Simulation summary

According to DFT-PBE, CsCl-type CsI (under 2 GPa pressure) (remark: doubtful: the pseudopotential, basis or grid may have caused an error) has a computed VBM–CBM gap of 4.20 eV. In the lab, CsI (CsCl type, Pm-3m) at ambient pressure shows a band gap of 6.1 eV (mostly low-temperature values).
At the DFT-PBEsol level, rhombohedral ZrSi4C3Ge2 (R3m) (under 9 GPa pressure) (remark: doubtful: the cells may differ in a second way, such as a distortion that only some of them made, so their differences needn't come from the stated change) shows a mean density of states in a window of roughly ±0.2 eV centred on E_F of 0.364 states/eV per atom.
According to PET-OMAD-S (machine-learned potential), TaNb2P3 (C2) has an average volume per atom of 15.5 Å3/atom.
At the DFT (LDA) level, fcc Pd (-3% biaxial strain parallel to (001), zero out-of-plane strain) shows a mean density of states in a window of roughly ±0.2 eV centred on E_F of 1.902 states/eV per atom, an average Fermi velocity of 3.330 10⁵ m/s, an E(ε) − E(0) of 40.83 meV atom⁻¹ and an average in-plane normal stress (+ tensile, − compressive) of -17.16 GPa.
According to DFT-PBEsol, cubic intermetallic MgZn (Pm-3m) (under 2.5 GPa pressure) has a cell length a of 3.211 Å, a ρ of 4.497 g/cm³, a ⟨d_NN⟩ of 2.781 Å, a min. Mg–1NN distance of 2.781 Å, a longest Mg–neighbour distance in the first coordination sphere of 2.781 Å and a volume change of -4.029 %.
According to DFT-PBE, a two-dimensional structure of TiZrSe2Te2 (in the unit cell of HfZrSe2Te2) (remark: doubtful) has an E_vac − E_F of 4.92 eV.
At the DFT-PBE level, tetragonal lanthanum rhodium silicide (LaRhSi3) (I4mm) shows an average volume per atom of 18.1 Å3/atom.
According to GFN1-xTB (tight binding), rhombohedral Co4GeSi3 (R3) (+2% [11-20] uniaxial strain, lateral dimensions fixed) has an E(ε) − E(0) of 3.966 meV atom⁻¹ and a σ (uniaxial, tension positive) of 5.314 GPa.